Simulation summary

We ran BEEF-vdW on silicon on the germanium site (next to 2 Co and 4 Fe) in Fe5CoGe6 (iron cobalt germanide) (space group P2/m, no. 10) (1 of 12 replaced) (remark: doubtful: it includes the strain energy of another functional's geometry) and found that its energy of substitution is -0.4 eV.
When tin on the arsenic site (next to 1 Al and 3 In) in Al3As2In2Sb3 (space group Cm, no. 8) (1 of 6 replaced) is calculated with HSE (remark: doubtful: it includes the strain energy of another functional's geometry), the energy of substitution is 1.9 eV.
We ran HSE on bismuth on the silicon site in wadsleyite (Mg2O4Si) (1 of 4 replaced) and found that its energy of substitution is 7.7 eV.
When germanium on the selenium site (site 4 of 4) in NbSe2 (niobium selenide) (space group P-6m2, no. 187) (1 of 24 replaced) is calculated with rVV10, the energy of substitution is 2.4 eV.
We ran MACE-MPA-0 (machine-learned potential) on magnesium on the manganese site in Mn4Ir7Ge6 (manganese iridium germanide) (space group Im-3m, no. 229) (1 of 8 replaced) (remark: not the ground state) and found that its energy of substitution is -0.7 eV.
We ran r2SCAN+SOC on tin on the tantalum site in L12 Rh3Ta (space group Pm-3m, no. 221) (1 of 8 replaced) and found that its energy of substitution is 1.3 eV.
When cobalt on the ruthenium site (site 3 of 4) in Ba2Ru7O18 (barium ruthenium oxide) (space group P-1, no. 2) (1 of 7 replaced) is calculated with GGA-PBEsol (remark: doubtful), the energy of substitution is 0.6 eV.
We ran SCAN+rVV10 on bismuth on the germanium site in wurtz-stannite Ag2CdGeS4 (1 of 4 replaced) (remark: doubtful: it includes the strain energy of another functional's geometry) and found that its energy of substitution is 1.8 eV.
When Si substituting for Al (site 4 of 6) in Ru2NiAgAl6 (space group C2) (1 in 18) is calculated with r2SCAN+SOC (remark: doubtful: it includes the strain energy of another functional's geometry), the energy of substitution is 1.2 eV.
We ran r²SCAN on silicon on the aluminum site (next to 6 Al, 3 Co, 2 Ni and 3 Ru) in RuCoNiAl3 intermetallic (space group P3m1, no. 156) (1 of 18 replaced) and found that its energy of substitution is 0.4 eV.
We ran r²SCAN on arsenic on the silicon site in Sr3Pd7Si2 (strontium palladium silicide) (space group C2/m, no. 12) (1 of 6 replaced) and found that its energy of substitution is 0.6 eV.
When Li substituting for W (6-fold site) in W2As3 (space group C2/m) (1 in 12) is calculated with GGA-PBEsol, the energy of substitution is 0.5 eV.
We ran GGA-PBEsol on Al substituting for Cd (site 2 of 3) in Cd3Zn3Se5Te (space group Cm) (1 in 9) (remark: doubtful) and found that its energy of substitution is 0.5 eV.
We ran GGA-PBEsol on tungsten on the scandium site in ScZrRh2 intermetallic (space group P4/mmm, no. 123) (1 of 8 replaced) and found that its energy of substitution is 2.6 eV.
When Se substituting for F (2-fold site) in a sheet of PtOF2 (1 in 16) is calculated with GGA-PBEsol, the energy of substitution is 1.7 eV.
When arsenic on the antimony site (site 1 of 3) in Ga7P4Sb3 (space group Cm, no. 8) (1 of 9 replaced) is calculated with r²SCAN, the energy of substitution is -0.7 eV.